Computed values

[r2SCAN + T-matrix and Boltzmann transport] bixbyite In2O3 (Ia-3), As_In center, In site with S6 symmetry, charge state +2, free-carrier scattering neglected, defect concentration 1 × 10²⁰ cm⁻³ (remark: this method missed its lab check on dopants that give free carriers; the defect's scattering is probably a little low): phonon thermal conductivity at 200 K = 20.4 W m-1 K-1, phonon thermal conductivity at 400 K = 9.11 W m-1 K-1, phonon thermal conductivity at 600 K = 6.11 W m-1 K-1
[LC-ωPBE-D3(BJ)/SMD//B3LYP-D4 with no outer waters] the aqueous conversion of [Sc(C2O4)(H2O)5]⁺ (capped trigonal prismatic, singlet, ligand bound by 2 carboxyl O) to [Sc(C2O4)(H2O)6]⁺ (square antiprismatic, singlet, ligand bound by 2 carboxyl O), balanced by liquid water; ligand, in any protonation state: oxalate (remark: not checked against measurements): Gibbs energy change under standard-state conditions at 25 °C = 18.0 kJ mol⁻¹
[B2GP-PLYP-D3(BJ)//ωB97X-D3(BJ)] the gas-phase dissociative electron attachment e⁻ + Sn(vinyl)4 → Sn(vinyl)3 + C2H3⁻ (remark: not checked against measurements): E_th (thermochemical, 0 K) = 2.67 eV
[HSE06 hybrid DFT] lone H adatom on free-standing phosphorene-like (puckered) monolayer SnSe (remark: one charge is never the lowest in HSE06 (negative U); such values missed their lab check): ε(+/0) − E_v = 1.02 eV, E_c − ε(+/0) = 0.58 eV, (+1/0) charge transition level relative to the vacuum level = -3.76 eV, ε(0/−) − E_v = 0.67 eV, E_c − ε(0/−) = 0.93 eV, (0/-1) charge transition level relative to the vacuum level = -4.10 eV
[r2SCAN+rVV10//rev-vdW-DF2] HF* → F* + H* on Mo(111) (remark: the same calculation in rev-vdW-DF2 missed its lab check): intrinsic activation energy of the surface step, from the adsorbed reactant = 0.11 eV, transition-state energy relative to the gas-phase reactant = -0.53 eV
[r2SCAN+rVV10] Hf0.5Zr0.5O2 in the polar orthorhombic Pca2_1 phase, (001) film, ε_xx = ε_yy = -1%, single SQS cell (Hf16Zr16O64): crystallographic density = 8.386 g/cc, effective polar vibrational mode frequency = 320 1/cm
[transition-state theory on rev-vdW-DF2//r2SCAN+rVV10] pristine Ru(0001), reaction Ta(NMe2)5 → Ta(NMe2)4* + NMe2* (Ta(NMe2)5 = pentakis(dimethylamido)tantalum) at a full inhibitor layer of acetic acid (bound by AcOH → C2H3O2* + ½ H2; 7.6 per nm²), A = 1.57 nm², P = 10 Pa (remark: not checked against measurements; a surface atom is drawn up, over an unknown barrier; from a constrained structure, not a true saddle; its electronic state is in doubt; the final products' energy is unknown; the top may be a constrained point on the way into the layer; with estimated vibrations): log10(r_net / s⁻¹) per site at 150 °C, competing reactions neglected = -68.5, log10(r_net / s⁻¹) per site at 250 °C, competing reactions neglected = -56.6, log10(r_net / s⁻¹) per site at 350 °C, competing reactions neglected = -48.5
[LC-ωPBE-D3(BJ)/SMD//B3LYP-D4] wet-etch step in which aqueous HF2⁻ breaks the Si-H bond of SiGe (modeled as the cluster Si(GeH3)(SiH3)2-H), 3 extra explicit H2O, [etchant] = 1 M, direct route, no adduct (remark: this method missed its lab check): ΔG‡(25 °C, largest rise from reactants or any earlier minimum) = 82.5 kJ mol⁻¹, log10(k_Eyring/s⁻¹) per bond at 25 °C with 1 mol/L etchant = -1.7
[r2SCAN ΔSCF on HSE06 geometries] SiO2 on the polar faces of 4H-SiC, O atom (bonded to 2 Si at 1.58 to 1.75 Å with an angle of 155°; 2.3 Å from the defect's centre; 1.6 Å into the amorphous SiO2 from the interface at the C face (000-1) of 4H-SiC) at interstitial H (charge -1; 1.7 Å into the amorphous SiO2 from the interface at the C face (000-1) of 4H-SiC) in a stack (remark: atoms' shifts narrowly missed their lab check; one small model of the interface; atoms move off their sites): O 1s CLS vs. mean BE inside defect-free a-SiO2 = -2.17 eV
[rev-vdW-DF2] hexafluorobutadiene adsorbed on bare RuAl(110), adsorbed as the whole molecule, 1.00 per square nanometre (remark: at best metastable, as a reacted form is lower in r2SCAN+rVV10): shortest C_ads–Ru_surf bond distance = 2.10 Å
[DFT (PBEsol)] H/Si(001)-(2×1) (fully covered apart from the reacting sites), band of the antisymmetric B-H stretch of BH2 bonded to Ge and Si (one mode per cell) at the reacting site after the step B2H6(g) → BH3* + BH3(g) (at the two atoms of one dimer (bare Si and bare Ge)), cell area 2.4 nm² (remark: not checked against measurements; the product may have lower forms; rough, from few k-points): in-plane infrared intensity I_x + I_y per cell = 31 km/mol
[PBEsol on HSE06 geometries] zinc-blende SiGe (F-43m), Cu_Si center, an ordered alloy, charge -2, spin 1/2, about Cs symmetry, nucleus: Si with 4 Ge at 2.40 to 2.41 Å, 6.12 Å from the atom with the most spin, mean of 2 alike (remark: the isotropic part lacks core polarization): ²⁹Si a_iso = -8.21 MHz, anisotropic ²⁹Si hyperfine constant b (A∥ = a + 2b) = -1.62 MHz
[HSE06 on r2SCAN+rVV10 geometries] Hf-doped wurtzite Al0.67Sc0.33N with Hf on 12.5% of cation sites and charge-compensating vacancies on 4.17% of cation sites, no applied stress, one SQS realization with cell contents Al24Sc16Hf6N48 (remark: this method missed its lab check): calculated band gap (counting any defect levels) = 3.40 eV
[a collision-limit estimate on PBE0-D3(BJ) with Lindemann falloff] the gas-phase reaction MoH2(EtCp)2 → MoH2(EtCp) + EtCp (remark: not checked against measurements; a ground state's spin is unsure; the products need a change of spin): log10(k_max / s⁻¹) at 300 °C in 100 Pa N2, with k_max an upper bound on the rate constant = -19.8
[PBEsol + Landauer transport] Σ3 (111)[1-10] symmetric tilt grain boundary of CsCl-structured NiAl with substitutional Mn on Al sites, segregant areal density 3.52 nm^-2 (remark: the same calculation in r2SCAN missed its lab check on pure metals' clean boundaries; what a magnetic solute adds depends strongly on the functional; may not be converged): spin-resolved specific resistance (spin up) = 1.46 fΩ m², specific resistance for spin-down electrons = 2.71 fΩ m²
[PBEsol + Landauer transport] H impurity at an interstitial site in the Σ75 asymmetric GB of fcc Cu, θ = 52.2°, (3 -4 0)/(2 -11 10), stability rank 18 (of 151 sites, from the most stable down) by ML interatomic potential, 1.04 solute atoms per nm² of area (remark: the same calculation in r2SCAN missed its lab check on pure metals' clean boundaries; may depend on the cell's size): impurity-induced excess boundary resistance (resistance × area) = 0.012 fΩ m², RA product = 0.207 fΩ m², R̄ = 19.5 %, Landauer G/A = 0.9414 ×10¹⁵ S/m²